First-principles data

crystal & system & theory & remark & result \\
\hline
Mn cluster with 4 atoms on Rh(111) & most favorable lying-down configuration & PBEsol & - & minimum intra-cluster Mn-Mn bond length 2.68 Å; nearest-neighbour distance to surface Rh 2.44 Å; sum of the Bader charges of the cluster atoms 1.75 e; Hirshfeld-partitioned net spin moment on the supported cluster 0.0 Bohr magnetons; cluster/support interaction energy with the isolated cluster kept at its adsorbed geometry (positive for attraction) 12.18 eV \\
4-atom manganese nucleus on the clean GaAs(110) surface & most favorable lying-down configuration & r²SCAN+rVV10 & an atom lies within the surface; the flat form isn't level & minimum intra-cluster Mn-Mn bond length 2.69 Å; nearest-neighbour distance to surface Ga 2.46 Å; sum of the Bader charges of the cluster atoms 2.99 e; Hirshfeld-partitioned net spin moment on the supported cluster 0.4 Bohr magnetons; cluster/support interaction energy with the isolated cluster kept at its adsorbed geometry (positive for attraction) 7.88 eV \\
Mn cluster with 3 atoms on Ag(111) & most favorable lying-down configuration & r²SCAN+rVV10 & - & minimum intra-cluster Mn-Mn bond length 2.74 Å; nearest-neighbour distance to surface Ag 2.71 Å; sum of the Bader charges of the cluster atoms 1.23 e; Hirshfeld-partitioned net spin moment on the supported cluster 4.7 Bohr magnetons; cluster/support interaction energy with the isolated cluster kept at its adsorbed geometry (positive for attraction) 5.10 eV \\